1. CdS$_{2}$Zn (P-4m2, no. 115), at a pressure of 2 GPa: GW (G0W0 from PBE) computed band gap 2.49 eV